Simulation summary

silicon (100) surface in the 2×1 reconstruction with one fluorine atom bonded to each dimer atom, surface Si atom (bonded to F and 3 Si, and to N of the adsorbate; 1.2 Å below the adsorbate-free surface's top heavy atom) beside intact adsorbed Ti(NMe2)4, adsorbed at a surface density of 0.85 × 10¹⁴ per cm²
functional: PBEsol ΔSCF on r²SCAN+rVV10 geometries
remark: its lab check passed, but had no case like this; partly dissociated, with a bond stretched by over 18%; at best metastable, as a reacted form is lower
Si 2p3/2 core ionization energy (relative to the vacuum level of the surface with no adsorbate, calibrated using one experimental peak): 106.68 eV
Si 2p3/2 binding energy shift relative to the substrate peak: 1.05 eV

dehydrated amorphous SiO₂ with strained, exposed Si sites and 1.4 free OH/nm², surface Si atom (bonded to 4 O, and to N of the adsorbate; 1.5 Å below the adsorbate-free surface's top heavy atom) beside intact adsorbed (3-aminopropyl)triethoxysilane, adsorbed at a surface density of 0.69 × 10¹⁴ per cm²
functional: r²SCAN ΔSCF on r²SCAN+rVV10 geometries
remark: its lab check passed, but had no case like this; one small patch, and a learned potential made the glass; the surface is metastable, as it has a lower form
Si 2p3/2 core ionization energy (relative to the vacuum level of the surface with no adsorbate, calibrated using one experimental peak): 109.15 eV
Si 2p3/2 binding energy shift relative to the substrate peak: 0.34 eV
Si 2p3/2 CLS in the initial-state approximation, relative to the substrate peak: 0.68 eV
Si 2p3/2 XPS shift due to final-state effects, measured from the substrate's own peak: -0.34 eV